First-principles data

clean Cu(111), surface Cu atom (bonded to H and 9 Cu, and to Ge of the adsorbate; 0.1 Å above the adsorbate-free surface's top heavy atom; one of 2 alike) beside intact adsorbed GeH2, surface coverage 1.14 nm⁻² by PBEsol ΔSCF on r2SCAN+rVV10 geometries (remark: its lab check passed, but had no case like this; at best metastable, as a reacted form is lower) => binding energy of the Cu 2p3/2 photoemission line (zero at the Fermi level, calibrated using one measured line) 932.97 eV, Cu 2p3/2 binding energy shift relative to the substrate peak 0.16 eV